Simulation summary

- orthorhombic KCrOF2 (Pmma): PBE density 3.79 g/cm³, cohesive energy 4.45 eV/atom
- hexagonal Mn-Fe compound Mn3Fe (P63/mmc): PBE shear modulus 141 GPa, Young's modulus 357 GPa
- monoclinic Rb2CuMnCl6 (rubidium copper manganese chloride) (C2/m): r2SCAN+U+rVV10 density 3.28 g/cm³, energy above competing phases 14 meV/atom
- K3SI (Pm-3m): r2SCAN+rVV10 magnetic moment 0.00 μB per atom
- Fe2CrO4 (Imma), start: HSE06: spin-polarised G₀W₀@HSE06 margin from the conduction edge up to the lowest empty d level by G0W0 from HSE06 0.00 eV
- orthorhombic Ba-Mn-Bi compound Ba2MnBi2 (Ibam): r2SCAN volume 38.6 Å³ per atom
- monoclinic potassium hexachlorotantalate(V) (C2/c): G0W0 with the Bethe-Salpeter equation (from r2SCAN) computed optical gap by G0W0 and the Bethe-Salpeter equation 3.42 eV, energy of the lowest direct exciton by G0W0 and the Bethe-Salpeter equation 3.44 eV, computed binding energy of the exciton that the optical gap counts 1.60 eV
- triclinic Be4In3Al5S16 (beryllium indium aluminum sulfide) (P1): r2SCAN density 2.95 g/cm³, energy above competing phases 15 meV/atom, cohesive energy 4.23 eV/atom